Calculated properties

- zirconium nickel phosphide (ZrNi2P2) in I4/mmm, No. 139: MS-PBEl R(589 nm) 52.30 %, n(589 nm) 3.110, optical extinction coefficient at a wavelength of 589 nm 3.031, n(193 nm) 2.263, optical extinction coefficient at a wavelength of 193 nm 2.213
- intermetallic BaNa4Y4 in I4/mmm, No. 139: DFT (PBEsol) mass density 3.177 g/cm3, mean distance to the closest neighbouring atom 3.442 angstrom, unit cell dimension a 12.68 angstrom, unit-cell edge length c 3.801 angstrom, mean distance d_avg of the 12 nearest atoms from the Na site 3.677 angstrom
- intermetallic SrRu2Sn2 in I4/mmm, No. 139: HSE06 hybrid DFT theoretical band gap E_g 0.00 eV
- cesium gold germanide (Cs3AuGe4) in Pmmn, No. 59: r2SCAN meta-GGA conduction-band effective mass 0.69 m0